{"formula": "ordered Sn0.5Si0.5O2", "sg": "C2221, No. 20", "xc": "MACE-MPA-0 (machine-learned potential)", "shear modulus (Hill average) [GPa]": 19.83, "Young's modulus (Hill average) [GPa]": 44.27, "highest zone-centre vibration of the computed cell [cm⁻¹]": 990.1}
{"formula": "PdNi4(100) surface", "sg": "C2/m, No. 12", "case": "thickness t = 10.8 Å", "xc": "PBEsol", "surface energy [J/m²]": 2.28}
{"formula": "InGa2Sb3(100) surface", "sg": "I-4m2, No. 119", "case": "thickness t = 6.6 Å", "xc": "PET-OMat-S (machine-learned potential)", "surface energy [J/m²]": 0.41}
{"formula": "TaWS4", "sg": "Cm, No. 8", "case": "nanosheet, 2-layer", "xc": "PBE+D3(BJ)", "cleavage energy [J/m²]": 0.61}
{"formula": "Mg2TiGeO6", "sg": "R3", "xc": "HSE06", "calculated widest gap near the Fermi level [eV]": 4.885, "calculated gap between filled and empty levels [eV]": 4.885}
{"formula": "NiSi(001) surface", "sg": "Pmmn, No. 59", "case": "thickness t = 18.7 Å", "xc": "RPBE", "surface energy [J/m²]": 1.80}
{"formula": "chalcopyrite CuGaSe2(110) surface", "sg": "I-42d, No. 122", "case": "thickness t = 8.1 Å", "xc": "PET-OMat-S (machine-learned potential)", "surface energy [J/m²]": 0.33}
{"formula": "Tl3AsSe2S", "sg": "Cm", "xc": "PBEsol", "electron effective mass [electron masses]": 0.28}
{"formula": "Al2PSb", "sg": "P-4m2", "case": "Si substituting for Al, 1 in 16", "xc": "LDA", "remark": "doubtful: it includes the strain energy of another functional's geometry", "substitution energy [eV]": 1.49}
{"formula": "Bi3SbTe4Se2", "case": "nanosheet", "xc": "PBE", "remark": "doubtful: it includes the strain energy of another functional's geometry", "formation energy [eV per atom]": -0.23}
{"formula": "TiRu2Al", "sg": "P4/mmm, No. 123", "xc": "r²SCAN", "density of states within about 0.2 eV of the Fermi level [states/eV per atom]": 0.586, "mean Fermi velocity [10⁵ m/s]": 4.015}
{"formula": "CoNiSi4(001) surface", "sg": "C2/m, No. 12", "case": "thickness t = 19.2 Å", "xc": "SevenNet-0 (machine-learned potential)", "surface energy [J/m²]": 1.20}
{"formula": "C11b Ti2Pd(100) surface", "case": "thickness t = 7.7 Å", "xc": "PBEsol", "mean distance to the nearest neighbour [Å]": 2.666, "distance between the film's outermost nuclei [Å]": 6.035, "shortest distance between two atoms [Å]": 2.637}
{"formula": "Cs2SiF6(110) surface", "sg": "Fm-3m, No. 225", "case": "thickness t = 9.4 Å", "xc": "r²SCAN", "mean distance to the nearest neighbour [Å]": 2.005, "distance between the film's outermost nuclei [Å]": 8.479, "shortest distance between two atoms [Å]": 1.678}
{"formula": "ordered AlSb0.5As0.5", "sg": "P-4m2, No. 115", "case": "neutral Sb vacancy (V_{Sb}), calculated in a cell of 32 atoms", "xc": "PBEsol", "calculated widest gap near the Fermi level [eV]": 0.387, "calculated gap between filled and empty levels [eV]": 0.000}
{"formula": "InBP2", "sg": "R3m, No. 160", "case": "Ti-on-In substitution (Ti_{In}), 1 out of 7", "xc": "PBEsol", "density of states within about 0.4 eV of the Fermi level [states/eV per atom]": 0.247}
{"formula": "Ta2NbCN2", "sg": "Amm2", "case": "(010) surface, 9.1 Å film", "xc": "LDA", "density of states within about 0.2 eV of the Fermi level [states/eV per atom]": 0.525}
{"formula": "PbZnO2", "sg": "P4mm, No. 99", "xc": "r²SCAN", "electron effective mass [electron masses]": 0.71}
{"formula": "ordered Sn0.75Si0.25", "sg": "P-4m2, No. 115", "xc": "HSE06", "calculated band gap [eV]": 0.00}
{"formula": "B1 InN(110) surface", "case": "thickness t = 9.8 Å", "xc": "PBEsol", "density of states within about 0.2 eV of the Fermi level [states/eV per atom]": 0.146}
{"formula": "ordered W0.5Mo0.5SSe", "sg": "P-3m1, No. 164", "case": "Nb-on-W substitution (Nb_{W}), 1 out of 6", "xc": "r2SCAN+D3(BJ)", "remark": "doubtful", "net spin moment of the cell [μB]": 0.274, "largest spin moment on one atom [μB]": 0.059}
{"formula": "half-Heusler MnPtSb(110) surface", "case": "thickness t = 8.7 Å", "xc": "PBEsol", "magnetic moment [μB per atom]": 1.34}
{"formula": "marcasite-type RuSb2", "case": "neutral Sb vacancy (V_{Sb}), Sb-rich chemical potentials, 24 atoms per supercell, biaxial ε∥ = -2.4% in (001)", "xc": "rSCAN", "remark": "doubtful: it includes the strain energy of another functional's geometry", "formation energy [eV]": 3.14}
{"formula": "ordered In0.5Al0.5N", "sg": "Cm, No. 8", "xc": "r²SCAN", "electron effective mass [electron masses]": 0.19}
{"formula": "ordered NbAs0.5P0.5(010) surface", "sg": "Imm2, No. 44", "case": "thickness t = 6.9 Å", "xc": "PBE", "surface energy [J/m²]": 2.37}
{"formula": "Sb6SSe4Te4", "sg": "Cm, No. 8", "xc": "r2SCAN+D3(BJ)", "volume [Å³ per atom]": 29.4}
{"formula": "PtSTe", "sg": "P3m1, No. 156", "xc": "PBE", "density of states within about 0.2 eV of the Fermi level [states/eV per atom]": 0.245, "mean Fermi velocity [10⁵ m/s]": 4.938}
{"formula": "GeSc2SeTe3", "sg": "Imm2", "xc": "optB86b-vdW", "remark": "doubtful: it includes the strain energy of another functional's geometry", "formation energy [eV per atom]": -0.92}
{"formula": "LaCu2Ge2", "sg": "I4/mmm, No. 139", "case": "Ru-on-Cu substitution (Ru_{Cu}), 1 out of 10", "xc": "r²SCAN", "substitution energy [eV]": 0.12}
{"formula": "Nb2Mo2CN3", "sg": "P3m1", "case": "neutral Mo vacancy (next to 6 N), 32-atom cell, from the pure elements", "xc": "PBEsol", "formation energy [eV]": 3.42}
{"formula": "Nb2CS2", "sg": "R-3m", "case": "sheet, 3 layers", "xc": "optB88-vdW", "work function [eV]": 5.75}
{"formula": "TiO2", "sg": "C2, No. 5", "case": "F-on-O substitution (F_{O}) (site 3 of 5), 1 out of 16", "xc": "revTPSS", "net spin moment of the cell [μB]": 1, "largest spin moment on one atom [μB]": 0.325}